First-principles data

Crystal  Case  Theory  Remark  Result
α-quartz SiO2  Bi_Si defect, charge 0, spin 1/2, about C1 symmetry, nucleus: O with 1 Si at 1.62 Å and 1 Bi at 2.07 Å, 3.94 Å from the atom with the most spin  r2SCAN on HSE06 geometries  in a test radical the isotropic part was over 25% off the all-electron value  isotropic hyperfine parameter a for ¹⁷O -94.7 MHz; uniaxial hyperfine constant b of the oxygen-17 nucleus (A∥ = a + 2b) -42.1 MHz
hydroxyl-covered monoclinic HfO2(001) with a bridging OH density of 7.6 × 10¹⁴ cm⁻²  Sn atom (in C8H25N4Sn; bonded to 4 N, and to 2 O of the surface) of reacted Sn(NMe2)4 (turned into C8H25N4Sn (with H from the slab, on Hf and O)), coverage 0.95 per nm²  HSE06 ΔSCF on r2SCAN+rVV10 geometries  not checked against measurements; other products may be lower  Sn 3d5/2 CLS relative to Sn with 4 N neighbors in gaseous Sn(N(CH3)2)4 0.22 eV